Computed values

r2SCAN+rVV10 with HSE06 band edges gives single-layer Sb2Te3 on a Mo(100) electrode (remark: the sheet didn't stay whole; this method failed a lab check: a barrier's change between two contacts, against spectra) an electron Schottky barrier of -0.220 eV and a hole Schottky barrier of 0.954 eV.
r2SCAN+rVV10 with HSE06 band edges predicts that a GaP(110) [F-43m]/NiF2(110) [P42/mnm] heterostructure, fit 2 has a band offset VBM(GaP) − VBM(NiF2) of 3.12 eV and a band offset CBM(GaP) − CBM(NiF2) of -0.656 eV.
r2SCAN+rVV10 predicts that the LiOH(001) [P4/nmm]/BiOBr(001) [P4/nmm] interface has a work of separation (WoS) of 0.169 J/m2, a minimum interfacial distance of 2.53 Å and an interface dipole potential of -0.0420 eV.
r2SCAN+rVV10 predicts that the ZrB2(0001) [P6/mmm]/TaIr3(111) [Pm-3m] interface has a work of separation (WoS) of 6.24 J/m2, a minimum interfacial distance of 2.24 Å and an interfacial contact potential of 0.732 eV.